Simulation summary

* amorphous In-Ga oxide (In:Ga = 1:2), O atom (neighbours Ga at 1.84 Å (which has 4 O), In at 2.07 Å (5 O), In at 2.16 Å (6 O)), defect-free, quenched sample 7, 1 eV broadening, energy scale calibrated to ZnO's measured peak: r2SCAN with a full core hole (remark: not checked against measurements; a learned potential made the glass) peak absorption cross section at the oxygen K edge (1st peak out of 4) 0.97 Mb, maximum cross-section σ_max of O K-edge absorption peak 2 of 4 0.89 Mb, photoabsorption cross-section σ at the 3rd of 4 O K-edge peaks 0.68 Mb, O K-edge absorption cross section at the 4th of 4 peaks 0.36 Mb
* BiSbTe3 [P2/m], interstitial B, an ordered alloy: HSE06 (remark: an unsure finite-size correction; a charge may not be stable; a lower state may be missing; spin-orbit coupling matters here, and is left out; this method missed its lab check) trap level E_t − E_v (+3/+1) 0.29 eV, trap depth E_c − E_t (+3/+1) 0.35 eV
* added Ni atom in a-Y2Si2O7, charge q = -1, E_F − E_VBM = E_g/2, mean of the per-cell minimum-energy sites: DD-PBE0 on r2SCAN geometries (remark: not checked against measurements; a learned potential made the glass) solution energy relative to an isolated Ni atom -0.21 eV
* reaction Ru(EtCp)(dmpd)(g) + 10 O3(g) → Ru(s) + 14 CO2(g) + 8 H2(g) + 2 H2O(g), dmpd: 2,4-dimethylpentadienyl: CCSD(T) with measured sublimation enthalpies ΔH_298K for the reaction -78.53 eV